Calculated properties

We ran r²SCAN on VCu8 [I4/mmm] (+4.5% uniaxial deformation along [001], cell otherwise fixed) (remark: not the ground state) and found that its density of states within about 0.2 eV of the Fermi level is 0.417 states/eV per atom, its spin polarisation near the Fermi level is 20.42 %, its largest spin moment on one atom is 2.171 μB, its energy relative to the unstrained cell is 13.63 meV/atom and its uniaxial stress, positive in tension is 7.955 GPa.

When Cu2ZnPbS4 [I-42m] is calculated with PET-OMat-S (machine-learned potential), the volume is 21.1 Å³/atom.